First-principles data

compound  space group  system  theory  remark  result
Sn3Rb2O7  No. 62  element: Rb  r²SCAN, harmonic  -  lowest zone-centre optical mode frequency calculated with r2SCAN (negative if imaginary) 36 1/cm; r2SCAN maximum zone-center phonon frequency without the nonanalytic correction 755 1/cm; lowest phonon frequency at cell-doubling wave vectors from r2SCAN (negative values denote imaginary modes) 22 1/cm; frequency of the most unstable phonon mode from r2SCAN (negative, or 0 if all modes are stable) 0 1/cm; highest frequency in the r²SCAN phonon dispersion 757 1/cm; ⟨ω_ph⟩ (r2SCAN) 320 1/cm
AgTa2Te4  Pm  -  r²SCAN+rVV10, harmonic  -  lowest zone-centre optical mode frequency calculated with r2SCAN (negative if imaginary) 47 1/cm; r2SCAN maximum zone-center phonon frequency without the nonanalytic correction 217 1/cm; lowest phonon frequency at cell-doubling wave vectors from r2SCAN (negative values denote imaginary modes) 5 1/cm; frequency of the most unstable phonon mode from r2SCAN (negative, or 0 if all modes are stable) 0 1/cm; highest frequency in the r²SCAN phonon dispersion 217 1/cm; ⟨ω_ph⟩ (r2SCAN) 120 1/cm
Ag6MnTaSe8  F-43m  -  r²SCAN, harmonic  -  lowest zone-centre optical mode frequency calculated with r2SCAN (negative if imaginary) 21 1/cm; r2SCAN maximum zone-center phonon frequency without the nonanalytic correction 265 1/cm; lowest phonon frequency at cell-doubling wave vectors from r2SCAN (negative values denote imaginary modes) 16 1/cm; frequency of the most unstable phonon mode from r2SCAN (negative, or 0 if all modes are stable) 0 1/cm; highest frequency in the r²SCAN phonon dispersion 265 1/cm; ⟨ω_ph⟩ (r2SCAN) 127 1/cm
Cu2SrAs2  No. 139  -  r²SCAN, harmonic  -  lowest zone-centre optical mode frequency calculated with r2SCAN (negative if imaginary) -42 1/cm; r2SCAN maximum zone-center phonon frequency without the nonanalytic correction 190 1/cm; lowest phonon frequency at cell-doubling wave vectors from r2SCAN (negative values denote imaginary modes) -44 1/cm; frequency of the most unstable phonon mode from r2SCAN (negative, or 0 if all modes are stable) -44 1/cm; highest frequency in the r²SCAN phonon dispersion 195 1/cm
Ni7V3  No. 12  -  r²SCAN, harmonic  -  lowest zone-centre optical mode frequency calculated with r2SCAN (negative if imaginary) 127 1/cm; r2SCAN maximum zone-center phonon frequency without the nonanalytic correction 292 1/cm; lowest phonon frequency at cell-doubling wave vectors from r2SCAN (negative values denote imaginary modes) 65 1/cm; frequency of the most unstable phonon mode from r2SCAN (negative, or 0 if all modes are stable) 0 1/cm; highest frequency in the r²SCAN phonon dispersion 306 1/cm; ⟨ω_ph⟩ (r2SCAN) 213 1/cm
AlGaCr4C2  No. 187  -  r²SCAN, harmonic  -  lowest zone-centre optical mode frequency calculated with r2SCAN (negative if imaginary) 92 1/cm; r2SCAN maximum zone-center phonon frequency without the nonanalytic correction 659 1/cm; lowest phonon frequency at cell-doubling wave vectors from r2SCAN (negative values denote imaginary modes) 52 1/cm; frequency of the most unstable phonon mode from r2SCAN (negative, or 0 if all modes are stable) 0 1/cm; highest frequency in the r²SCAN phonon dispersion 695 1/cm; ⟨ω_ph⟩ (r2SCAN) 339 1/cm
LiErS2  R-3m  element: Li  r²SCAN, harmonic  -  lowest zone-centre optical mode frequency calculated with r2SCAN (negative if imaginary) 143 1/cm; r2SCAN maximum zone-center phonon frequency without the nonanalytic correction 293 1/cm; lowest phonon frequency at cell-doubling wave vectors from r2SCAN (negative values denote imaginary modes) 37 1/cm; frequency of the most unstable phonon mode from r2SCAN (negative, or 0 if all modes are stable) 0 1/cm; highest frequency in the r²SCAN phonon dispersion 366 1/cm; ⟨ω_ph⟩ (r2SCAN) 193 1/cm
In5AgS8  No. 216  element: Ag, at: L  r²SCAN, harmonic  -  lowest zone-centre optical mode frequency calculated with r2SCAN (negative if imaginary) 47 1/cm; r2SCAN maximum zone-center phonon frequency without the nonanalytic correction 366 1/cm; lowest phonon frequency at cell-doubling wave vectors from r2SCAN (negative values denote imaginary modes) 34 1/cm; frequency of the most unstable phonon mode from r2SCAN (negative, or 0 if all modes are stable) 0 1/cm; highest frequency in the r²SCAN phonon dispersion 366 1/cm; ⟨ω_ph⟩ (r2SCAN) 186 1/cm
InGa2Te3  C2/m  -  r²SCAN+rVV10, harmonic  -  lowest zone-centre optical mode frequency calculated with r2SCAN (negative if imaginary) 34 1/cm; r2SCAN maximum zone-center phonon frequency without the nonanalytic correction 267 1/cm; lowest phonon frequency at cell-doubling wave vectors from r2SCAN (negative values denote imaginary modes) 8 1/cm; frequency of the most unstable phonon mode from r2SCAN (negative, or 0 if all modes are stable) 0 1/cm; highest frequency in the r²SCAN phonon dispersion 268 1/cm; ⟨ω_ph⟩ (r2SCAN) 124 1/cm
Zr5Si3N  No. 193  -  r²SCAN, harmonic  -  lowest zone-centre optical mode frequency calculated with r2SCAN (negative if imaginary) 43 1/cm; r2SCAN maximum zone-center phonon frequency without the nonanalytic correction 576 1/cm; lowest phonon frequency at cell-doubling wave vectors from r2SCAN (negative values denote imaginary modes) 41 1/cm; frequency of the most unstable phonon mode from r2SCAN (negative, or 0 if all modes are stable) 0 1/cm; highest frequency in the r²SCAN phonon dispersion 581 1/cm; ⟨ω_ph⟩ (r2SCAN) 245 1/cm
Ga2MoO6  P42/mnm  -  r²SCAN, harmonic  -  lowest zone-centre optical mode frequency calculated with r2SCAN (negative if imaginary) 26 1/cm; r2SCAN maximum zone-center phonon frequency without the nonanalytic correction 842 1/cm; lowest phonon frequency at cell-doubling wave vectors from r2SCAN (negative values denote imaginary modes) 7 1/cm; frequency of the most unstable phonon mode from r2SCAN (negative, or 0 if all modes are stable) 0 1/cm; highest frequency in the r²SCAN phonon dispersion 845 1/cm; ⟨ω_ph⟩ (r2SCAN) 381 1/cm
sodalite-type Al6Sr4O12Te  -  -  r²SCAN, harmonic  -  lowest zone-centre optical mode frequency calculated with r2SCAN (negative if imaginary) 70 1/cm; r2SCAN maximum zone-center phonon frequency without the nonanalytic correction 954 1/cm; lowest phonon frequency at cell-doubling wave vectors from r2SCAN (negative values denote imaginary modes) 21 1/cm; frequency of the most unstable phonon mode from r2SCAN (negative, or 0 if all modes are stable) 0 1/cm; highest frequency in the r²SCAN phonon dispersion 964 1/cm; ⟨ω_ph⟩ (r2SCAN) 399 1/cm
Au5Pd5Y2  No. 12  -  r²SCAN, harmonic  -  lowest zone-centre optical mode frequency calculated with r2SCAN (negative if imaginary) 63 1/cm; r2SCAN maximum zone-center phonon frequency without the nonanalytic correction 186 1/cm; lowest phonon frequency at cell-doubling wave vectors from r2SCAN (negative values denote imaginary modes) 36 1/cm; frequency of the most unstable phonon mode from r2SCAN (negative, or 0 if all modes are stable) 0 1/cm; highest frequency in the r²SCAN phonon dispersion 194 1/cm; ⟨ω_ph⟩ (r2SCAN) 111 1/cm
CBTS (BaCu2SnS4)  No. 152  -  r²SCAN, harmonic  -  lowest zone-centre optical mode frequency calculated with r2SCAN (negative if imaginary) 44 1/cm; r2SCAN maximum zone-center phonon frequency without the nonanalytic correction 358 1/cm; lowest phonon frequency at cell-doubling wave vectors from r2SCAN (negative values denote imaginary modes) 24 1/cm; frequency of the most unstable phonon mode from r2SCAN (negative, or 0 if all modes are stable) 0 1/cm; highest frequency in the r²SCAN phonon dispersion 365 1/cm; ⟨ω_ph⟩ (r2SCAN) 174 1/cm
Sc7Sn3N2  I4/mmm  -  r²SCAN, harmonic  -  lowest zone-centre optical mode frequency calculated with r2SCAN (negative if imaginary) 66 1/cm; r2SCAN maximum zone-center phonon frequency without the nonanalytic correction 497 1/cm; lowest phonon frequency at cell-doubling wave vectors from r2SCAN (negative values denote imaginary modes) 27 1/cm; frequency of the most unstable phonon mode from r2SCAN (negative, or 0 if all modes are stable) 0 1/cm; highest frequency in the r²SCAN phonon dispersion 507 1/cm; ⟨ω_ph⟩ (r2SCAN) 228 1/cm
FeSrTeO6  No. 5  -  harmonic phonons (r²SCAN, with PBEsol+U's Born charges)  -  lowest zone-centre optical mode frequency calculated with r2SCAN (negative if imaginary) 123 1/cm; r2SCAN maximum zone-center phonon frequency without the nonanalytic correction 718 1/cm; lowest phonon frequency at cell-doubling wave vectors from r2SCAN (negative values denote imaginary modes) 31 1/cm; frequency of the most unstable phonon mode from r2SCAN (negative, or 0 if all modes are stable) 0 1/cm; highest frequency in the r²SCAN phonon dispersion 733 1/cm; ⟨ω_ph⟩ (r2SCAN) 371 1/cm
Ag2KSbS4  No. 121  -  r²SCAN+rVV10, harmonic  -  lowest zone-centre optical mode frequency calculated with r2SCAN (negative if imaginary) -11 1/cm; r2SCAN maximum zone-center phonon frequency without the nonanalytic correction 379 1/cm; lowest phonon frequency at cell-doubling wave vectors from r2SCAN (negative values denote imaginary modes) 19 1/cm; frequency of the most unstable phonon mode from r2SCAN (negative, or 0 if all modes are stable) -11 1/cm; highest frequency in the r²SCAN phonon dispersion 392 1/cm
InSe3  No. 1  -  r²SCAN+rVV10, harmonic  relaxed again to a b axis 6% shorter than its try's  lowest zone-centre optical mode frequency calculated with r2SCAN (negative if imaginary) 36 1/cm; r2SCAN maximum zone-center phonon frequency without the nonanalytic correction 251 1/cm; lowest phonon frequency at cell-doubling wave vectors from r2SCAN (negative values denote imaginary modes) 4 1/cm; frequency of the most unstable phonon mode from r2SCAN (negative, or 0 if all modes are stable) 0 1/cm; highest frequency in the r²SCAN phonon dispersion 251 1/cm; ⟨ω_ph⟩ (r2SCAN) 131 1/cm
Fe8Mn  No. 148  -  r²SCAN, harmonic  -  lowest zone-centre optical mode frequency calculated with r2SCAN (negative if imaginary) 149 1/cm; r2SCAN maximum zone-center phonon frequency without the nonanalytic correction 278 1/cm; lowest phonon frequency at cell-doubling wave vectors from r2SCAN (negative values denote imaginary modes) 91 1/cm; frequency of the most unstable phonon mode from r2SCAN (negative, or 0 if all modes are stable) 0 1/cm; highest frequency in the r²SCAN phonon dispersion 295 1/cm; ⟨ω_ph⟩ (r2SCAN) 201 1/cm
Y4BS3  No. 65  -  r²SCAN, harmonic  -  lowest zone-centre optical mode frequency calculated with r2SCAN (negative if imaginary) 122 1/cm; r2SCAN maximum zone-center phonon frequency without the nonanalytic correction 456 1/cm; lowest phonon frequency at cell-doubling wave vectors from r2SCAN (negative values denote imaginary modes) 81 1/cm; frequency of the most unstable phonon mode from r2SCAN (negative, or 0 if all modes are stable) 0 1/cm; highest frequency in the r²SCAN phonon dispersion 478 1/cm; ⟨ω_ph⟩ (r2SCAN) 223 1/cm
PtNa2Se2  No. 36  -  r²SCAN+rVV10, harmonic  -  lowest zone-centre optical mode frequency calculated with r2SCAN (negative if imaginary) 24 1/cm; r2SCAN maximum zone-center phonon frequency without the nonanalytic correction 234 1/cm; lowest phonon frequency at cell-doubling wave vectors from r2SCAN (negative values denote imaginary modes) 17 1/cm; frequency of the most unstable phonon mode from r2SCAN (negative, or 0 if all modes are stable) 0 1/cm; highest frequency in the r²SCAN phonon dispersion 241 1/cm; ⟨ω_ph⟩ (r2SCAN) 143 1/cm
PdSr  No. 63  -  r²SCAN, harmonic  -  lowest zone-centre optical mode frequency calculated with r2SCAN (negative if imaginary) 80 1/cm; r2SCAN maximum zone-center phonon frequency without the nonanalytic correction 142 1/cm; lowest phonon frequency at cell-doubling wave vectors from r2SCAN (negative values denote imaginary modes) 46 1/cm; frequency of the most unstable phonon mode from r2SCAN (negative, or 0 if all modes are stable) 0 1/cm; highest frequency in the r²SCAN phonon dispersion 150 1/cm; ⟨ω_ph⟩ (r2SCAN) 94 1/cm
Sn3SiO8  Immm  element: Si  r²SCAN, harmonic  -  lowest zone-centre optical mode frequency calculated with r2SCAN (negative if imaginary) 107 1/cm; r2SCAN maximum zone-center phonon frequency without the nonanalytic correction 829 1/cm; lowest phonon frequency at cell-doubling wave vectors from r2SCAN (negative values denote imaginary modes) 77 1/cm; frequency of the most unstable phonon mode from r2SCAN (negative, or 0 if all modes are stable) 0 1/cm; highest frequency in the r²SCAN phonon dispersion 853 1/cm; ⟨ω_ph⟩ (r2SCAN) 420 1/cm
AgBaO2  No. 123  -  r²SCAN, harmonic  -  lowest zone-centre optical mode frequency calculated with r2SCAN (negative if imaginary) 97 1/cm; r2SCAN maximum zone-center phonon frequency without the nonanalytic correction 484 1/cm; lowest phonon frequency at cell-doubling wave vectors from r2SCAN (negative values denote imaginary modes) 59 1/cm; frequency of the most unstable phonon mode from r2SCAN (negative, or 0 if all modes are stable) 0 1/cm; highest frequency in the r²SCAN phonon dispersion 484 1/cm; ⟨ω_ph⟩ (r2SCAN) 204 1/cm
Ag2BeSiTe4  I-4  -  r²SCAN+rVV10, harmonic  -  lowest zone-centre optical mode frequency calculated with r2SCAN (negative if imaginary) 29 1/cm; r2SCAN maximum zone-center phonon frequency without the nonanalytic correction 438 1/cm; lowest phonon frequency at cell-doubling wave vectors from r2SCAN (negative values denote imaginary modes) 30 1/cm; frequency of the most unstable phonon mode from r2SCAN (negative, or 0 if all modes are stable) 0 1/cm; highest frequency in the r²SCAN phonon dispersion 455 1/cm; ⟨ω_ph⟩ (r2SCAN) 168 1/cm
PbTe2  No. 140  -  r²SCAN, harmonic  -  lowest zone-centre optical mode frequency calculated with r2SCAN (negative if imaginary) -14 1/cm; r2SCAN maximum zone-center phonon frequency without the nonanalytic correction 180 1/cm; lowest phonon frequency at cell-doubling wave vectors from r2SCAN (negative values denote imaginary modes) -26 1/cm; frequency of the most unstable phonon mode from r2SCAN (negative, or 0 if all modes are stable) -26 1/cm; highest frequency in the r²SCAN phonon dispersion 180 1/cm
Li2CsBS3  No. 62  -  r²SCAN+rVV10, harmonic  -  lowest zone-centre optical mode frequency calculated with r2SCAN (negative if imaginary) 34 1/cm; r2SCAN maximum zone-center phonon frequency without the nonanalytic correction 878 1/cm; lowest phonon frequency at cell-doubling wave vectors from r2SCAN (negative values denote imaginary modes) 30 1/cm; frequency of the most unstable phonon mode from r2SCAN (negative, or 0 if all modes are stable) 0 1/cm; highest frequency in the r²SCAN phonon dispersion 902 1/cm; ⟨ω_ph⟩ (r2SCAN) 294 1/cm
GaAlTe3  Cc  -  r²SCAN, harmonic  -  lowest zone-centre optical mode frequency calculated with r2SCAN (negative if imaginary) 42 1/cm; r2SCAN maximum zone-center phonon frequency without the nonanalytic correction 346 1/cm; lowest phonon frequency at cell-doubling wave vectors from r2SCAN (negative values denote imaginary modes) 33 1/cm; frequency of the most unstable phonon mode from r2SCAN (negative, or 0 if all modes are stable) 0 1/cm; highest frequency in the r²SCAN phonon dispersion 361 1/cm; ⟨ω_ph⟩ (r2SCAN) 147 1/cm
AlInSrTe4  No. 125  -  r²SCAN, harmonic  -  lowest zone-centre optical mode frequency calculated with r2SCAN (negative if imaginary) 43 1/cm; r2SCAN maximum zone-center phonon frequency without the nonanalytic correction 324 1/cm; lowest phonon frequency at cell-doubling wave vectors from r2SCAN (negative values denote imaginary modes) 28 1/cm; frequency of the most unstable phonon mode from r2SCAN (negative, or 0 if all modes are stable) 0 1/cm; highest frequency in the r²SCAN phonon dispersion 334 1/cm; ⟨ω_ph⟩ (r2SCAN) 122 1/cm
TiGeO4  No. 65  -  r²SCAN, harmonic  -  lowest zone-centre optical mode frequency calculated with r2SCAN (negative if imaginary) 118 1/cm; r2SCAN maximum zone-center phonon frequency without the nonanalytic correction 826 1/cm; lowest phonon frequency at cell-doubling wave vectors from r2SCAN (negative values denote imaginary modes) 100 1/cm; frequency of the most unstable phonon mode from r2SCAN (negative, or 0 if all modes are stable) 0 1/cm; highest frequency in the r²SCAN phonon dispersion 843 1/cm; ⟨ω_ph⟩ (r2SCAN) 417 1/cm
lanthanum titanium oxynitride (LaTiO2N)  No. 24  -  r²SCAN+rVV10, harmonic  -  lowest zone-centre optical mode frequency calculated with r2SCAN (negative if imaginary) 36 1/cm; r2SCAN maximum zone-center phonon frequency without the nonanalytic correction 868 1/cm; lowest phonon frequency at cell-doubling wave vectors from r2SCAN (negative values denote imaginary modes) -57 1/cm; frequency of the most unstable phonon mode from r2SCAN (negative, or 0 if all modes are stable) -57 1/cm; highest frequency in the r²SCAN phonon dispersion 897 1/cm
VLi3S4  No. 215  -  r²SCAN, harmonic  -  lowest zone-centre optical mode frequency calculated with r2SCAN (negative if imaginary) 86 1/cm; r2SCAN maximum zone-center phonon frequency without the nonanalytic correction 528 1/cm; lowest phonon frequency at cell-doubling wave vectors from r2SCAN (negative values denote imaginary modes) 28 1/cm; frequency of the most unstable phonon mode from r2SCAN (negative, or 0 if all modes are stable) 0 1/cm; highest frequency in the r²SCAN phonon dispersion 534 1/cm; ⟨ω_ph⟩ (r2SCAN) 269 1/cm